First-principles data

According to PBEsol, the (001) surface plane of Pt2Ni in I41/amd (22.8 Å film) has a surface energy of 2.6 J/m².